Task: estimate the HSE06 result for Cu₂Ga₂STe₃ (space group C2) (+3.6% shear deformation between [100] and [010]).
Answer: nearest-neighbor distance averaged over all atoms 2.431 angstrom, min. Cu–1NN distance 2.318 angstrom and maximum distance from Cu to its first-shell neighbors 2.657 angstrom

Task: estimate the r2SCAN result for TaNbB₄ (space group Pmmm) (1/1 superlattice).
Answer: formation energy -0.72 eV per atom

Task: estimate the SevenNet-0 (machine-learned potential) result for Pt2Zn2Ge (space group P-3m1).
Answer: min. optical phonon freq. at Γ (imag. as negative) 75.03 cm⁻¹

Task: estimate the HSE06 result for Mg₃Zn₅S₅Te₃ (space group P3m1).
Answer: computed band gap Eg 1.36 eV

Q: What does Stillinger-Weber (force field) give for CdHg₄S₄Se (space group R3m)?
A: The bulk modulus K is 65 GPa.

Task: estimate the vdW-DF-cx result for CdHgZn₂S₄ (space group P4̄2m).
Answer: computed smallest valence-to-conduction band gap at the same k-point 1.049 eV

Q: What does PBEsol give for BaZnSiGe₂ (space group I4mm)?
A: The bulk resistivity at room temperature is 14.7 μΩ-cm.

Q: What does HSE06 give for IrRh₃In₄ (space group Im3̄m)?
A: The cell volume per atom is 16.4 A^3/atom.

Q: What does HSE06 give for Mg₆CdZnSe₈ (space group P4/mmm)?
A: The formation energy is -1.19 eV per atom.

Q: What does PBEsol give for Mg3Zn2Se2Te3 (space group R3m)?
A: The min. optical phonon freq. at Γ (imag. as negative) is 25.81 cm⁻¹.

Task: estimate the optPBE-vdW result for Ga₂AlP₂As (space group P3̄m1) (1.5 GPa).
Answer: computed band gap Eg 0.00 eV

Q: What does HSE06 give for CsBC (space group P6̄m2) (remark: doubtful: it includes the strain energy of another functional's geometry)?
A: The formation energy is 0.85 eV per atom.

Task: estimate the r2SCAN+SOC result for Au₄CuSn₃ (space group Pmm2).
Answer: electronic DOS in a window of about ±0.2 eV centered on the Fermi energy 0.362 states/eV per atom

Task: estimate the r2SCAN result for La₂PdSi₃ (space group C2).
Answer: electronic DOS in a window of about ±0.4 eV centered on the Fermi energy 0.430 states/eV per atom

Q: What does B1WC give for InAlS₂ (space group Cc)?
A: The computed band gap Eg is 1.65 eV.

Q: What does PBEsol+SOC give for LaCoP (space group I4₁md) (biaxial ε∥ = +0.8%, (001) plane)?
A: The computed band gap Eg is 0.00 eV.

Q: What does r2SCAN+SOC give for Sc3SiTeSe (space group Imm2)?
A: The cell volume per atom is 22.2 A^3/atom.

Task: estimate the HSE06 result for Hf₂PtNiGe₂ (space group R3m).
Answer: cell volume per atom 17.9 A^3/atom

Q: What does HSE06 give for Na₃Ag₂AuC₆ (space group C2/m)?
A: The a-axis lattice constant is 11.85 angstrom, the b is 5.349 angstrom, the c-axis length is 7.526 angstrom, the mass per unit volume is 4.049 g/cm^3, the nearest-neighbor distance averaged over all atoms is 1.808 angstrom and the lattice angle β of the conventional cell is 107.9 degrees.

Task: estimate the PBEsol result for In2GaSb2As (space group P3m1).
Answer: G_VRH 23.85 GPa, Young's modulus (Voigt–Reuss–Hill average) 61.52 GPa, stiffness matrix element C11 83.99 GPa, stiffness matrix element C12 33.07 GPa, stiffness matrix element C13 27.91 GPa and stiffness matrix element C33 93.45 GPa

Q: What does PET-MAD-S 1.6 (machine-learned potential) give for Hf₅AlN₄ (space group I4/m) (6 GPa)?
A: The cell volume per atom is 12.8 A^3/atom.

Q: What does MS-PBEl give for monoclinic BaBiO₃ (space group C2/m)?
A: The electronic DOS in a window of about ±0.2 eV centered on the Fermi energy is 0.077 states/eV per atom.

Task: estimate the PBEsol result for BaNiSi2 (space group R3m).
Answer: electronic DOS in a window of about ±0.2 eV centered on the Fermi energy 0.417 states/eV per atom, ⟨vF⟩ 4.287 10⁵ m/s, G_VRH 39.39 GPa, Young's modulus (Voigt–Reuss–Hill average) 101.5 GPa, stiffness matrix element C11 152.6 GPa and stiffness matrix element C12 71.30 GPa

Q: What does HSE06 give for WRuCo₂ (space group P4/mmm)?
A: The stiffness matrix element C13 is 208.2 GPa, the stiffness matrix element C33 is 518.7 GPa, the stiffness matrix element C44 is 234.9 GPa, the polycrystalline Poisson's ratio ν (Hill average) is 0.255, the polycrystalline longitudinal sound velocity is 6.471 km s⁻¹ and the vt (polycrystal) is 3.712 km s⁻¹.